vacuum-separated ZrO2 (100) slab containing 6 cation planes and constructed from the non-centrosymmetric orthorhombic structure (space group Pca2_1), polar axis c, 1×2 cell, bare, doped with 1 Sr for Zr and 1 O vacancy per 51 Å² cell, dopants in the second cation layer by r2SCAN+rVV10 (remark: not checked against measurements; includes a move of the O vacancy to the surface) → mean Sr ECoN 7.0, average Sr–ligand distance in the first coordination shell 2.460 Å, average Bader charge of Sr 1.59 e, shortest Sr–V_O distance 3.71 Å, change in bond vectors far from the dopant atoms (mean) 0.03 Å